First-principles data

Task: estimate the PBE result for hexagonal EuNi4B [P6/mmm].
Answer: formation energy from the elements -0.34 eV/atom